Computed values

DD-PBE0 on r²SCAN geometries gives an extra Tl atom in organosilicate glass (SiCOH) whose bridges are one-quarter CH2 (energetically preferred site of each cell, arithmetic mean over cells) (remark: not checked against measurements; the glass is a bond-switching model) a donor level (0/+) above Ev of 5.77 eV.